NbRh3 [Pm-3m], -3% biaxial strain in the (111) plane; hybrid DFT (HSE06); D(E) averaged from about 0.2 eV below to about 0.2 eV above E_F: 0.349 states/eV per atom; ⟨v_F⟩: 7.193 10⁵ m/s; strain energy per atom: 57.24 meV per atom; mean in-plane stress σ_∥ (positive = tensile): -22.88 GPa
TiPd₂ [I4/mmm], [100] axis strained by +3%, remaining dimensions unchanged; EAM (force field); strain energy per atom: 7.003 meV per atom; applied uniaxial stress (σ > 0 for tension): 4.536 GPa
Sc3Ge [Pm-3m]; DFT (r2SCAN); volume per atom: 20.4 Å³/atom
BeZn₄SSe₄ [R3m]; MN15; calculated minimum vertical band gap: 4.144 eV
CsCdP [P4/nmm]; PET-OMat-S+D3(BJ) (machine-learned potential); single-crystal elastic constant C44: 13.91 GPa; Hill-averaged Poisson ratio: 0.230; longitudinal sound speed in the polycrystalline material: 2.966 km s⁻¹; speed of sound (shear waves, polycrystal): 1.757 km s⁻¹; Debye temperature derived from elastic moduli: 188.7 K
K₂PbSeTe [P2₁/m]; TM; formation energy from the elements: -0.83 eV atom⁻¹
AgZn₂GaS₄ [I4̄2m]; DFT-PBEsol; formation energy from the elements: -0.66 eV atom⁻¹
TaV₃O₁₀ [P1]; DFT-PBEsol; polycrystalline shear modulus in the Voigt-Reuss-Hill approximation: 65.77 GPa; isotropic Young's modulus in the Voigt–Reuss–Hill (VRH) scheme: 166.0 GPa; highest Γ-point phonon frequency of the simulation cell: 964.5 cm-1; excess enthalpy over a mechanical mixture of C2/c Ta₂O₅ and C2/c V₂O₅: 7.889 meV per atom; Hill-averaged Poisson ratio: 0.262; longitudinal sound speed in the polycrystalline material: 6.098 km s⁻¹
TiPdS₂ [P6̄m2]; AM05; D(E) averaged from about 0.2 eV below to about 0.2 eV above E_F: 0.762 states/eV per atom; ⟨v_F⟩: 2.769 10⁵ m/s
Rb₂CaMgBi₂ [P4̄m2]; DFT-PBEsol; Debye temperature derived from elastic moduli: 148.2 K
ScAg₅ [P4/mmm]; MACE-MPA-0 (machine-learned potential); polycrystalline shear modulus in the Voigt-Reuss-Hill approximation: 21.81 GPa; isotropic Young's modulus in the Voigt–Reuss–Hill (VRH) scheme: 59.85 GPa; single-crystal elastic constant C11: 90.64 GPa; single-crystal elastic constant C12: 85.72 GPa; single-crystal elastic constant C13: 65.14 GPa; single-crystal elastic constant C33: 92.84 GPa
GeSi₃ [P2/m], -1.5% biaxial strain parallel to (010); PET-OMat-S (machine-learned potential); volume per atom: 20.7 Å³/atom
CsAlTe₂ [C2/c]; DFT-PBEsol; Debye temperature derived from elastic moduli: 113.5 K
TaGe₂ [Fddd]; TM; D(E) averaged from about 0.2 eV below to about 0.2 eV above E_F: 0.326 states/eV per atom
Mg4Ag5PdSn2 [Cm]; DFT-PBEsol; ρ: 7.526 g/cc; mean distance to the closest neighbouring atom: 2.808 Å; a: 14.06 Å; cell parameter along the b axis: 4.650 Å; cell length c: 8.067 Å; lattice parameter β (conventional cell): 124.9 degrees
KNa₂POS₃ [Cm], under 1.5 GPa pressure; vdW-DF-cx; calculated minimum vertical band gap: 3.148 eV